Simulation summary

| crystal | symmetry | case | theory | RMS displacement of V along one axis at 298 K (r2SCAN) [Å] |
|---|---|---|---|---|
| rhombohedral TiV2C2 | R-3m, no. 166 | element: V | r²SCAN, harmonic | 0.053 |